DFT results

crystal; functional; remark; result
β-Al0.75Ga1.25O3/β-Al1.25Ga0.75O3 interface, strained to β-Al1.5Ga0.5O3 (−201); a dielectric-dependent hybrid + spin-orbit coupling; this method failed a lab check: barrier for holes; VBO (β-Al0.75Ga1.25O3 − β-Al1.25Ga0.75O3) 0.155 eV
BaTi0.25Ge0.75O3/LaScO3 on BaTi0.25Ge0.75O3(001); a dielectric-dependent hybrid + spin-orbit coupling; -; "VBO (BaTi0.25Ge0.75O3 − LaScO3) -0.180 eV; calculated Eg(BaTi0.25Ge0.75O3) 3.231 eV; calculated Eg(LaScO3) 6.212 eV"
PbHf0.75Ge0.25O3/PbHfO3 interface, strained to PbHfO3 (001); a dielectric-dependent hybrid + spin-orbit coupling; -; "VBO (PbHf0.75Ge0.25O3 − PbHfO3) -0.128 eV; calculated Eg(PbHf0.75Ge0.25O3) 3.390 eV; calculated Eg(PbHfO3) 3.484 eV"
In0.8125Ga0.1875Sb/CdS0.125Te0.875 interface, strained to InSb (110); HSE06 + spin-orbit coupling; a layer has next to no gap; "VBO (In0.8125Ga0.1875Sb − CdS0.125Te0.875) 0.776 eV; calculated Eg(In0.8125Ga0.1875Sb) -0.073 eV; calculated Eg(CdS0.125Te0.875) 1.059 eV"
AgTaO3/BaSn0.25Ge0.75O3 interface, strained to BaSn0.25Ge0.75O3 (001); a dielectric-dependent hybrid + spin-orbit coupling; -; "VBO (AgTaO3 − BaSn0.25Ge0.75O3) 0.313 eV; calculated Eg(AgTaO3) 3.252 eV; calculated Eg(BaSn0.25Ge0.75O3) 1.436 eV"
Sr0.5Pb0.5Sn0.75Ti0.25O3/KTaO3 interface, strained to KTaO3 (001); a dielectric-dependent hybrid + spin-orbit coupling; -; "VBO (Sr0.5Pb0.5Sn0.75Ti0.25O3 − KTaO3) 0.855 eV; calculated Eg(Sr0.5Pb0.5Sn0.75Ti0.25O3) 3.971 eV; calculated Eg(KTaO3) 3.775 eV"
β-AlIn0.25Ga0.75O3/β-Al0.5In0.25Ga1.25O3 interface, strained to β-Al0.5In0.25Ga1.25O3 (−201); a dielectric-dependent hybrid + spin-orbit coupling; this method failed a lab check: barrier for holes; VBO (β-AlIn0.25Ga0.75O3 − β-Al0.5In0.25Ga1.25O3) -0.206 eV
β-Al0.5Ga1.5O3/β-Al1.25In0.5Ga0.25O3 on β-Al1.25In0.5Ga0.25O3(001); a dielectric-dependent hybrid + spin-orbit coupling; this method failed a lab check: barrier for holes; VBO (β-Al0.5Ga1.5O3 − β-Al1.25In0.5Ga0.25O3) 0.165 eV